According to MACE-MPA-0 (machine-learned potential), TiCo2Al3 (P4/mmm) has an E_f of -0.54 eV/atom.
At the DFT (r2SCAN) level, Zr2TiPt2NiGe3 (Imm2) shows an E_f of -0.96 eV/atom.
According to DFT (r2SCAN), FeCo9 (P-6m2) has an E_f of 0.01 eV/atom.
According to DFT (r2SCAN), Zn5S2Te3 (I-4m2) has an E_f of -0.69 eV/atom.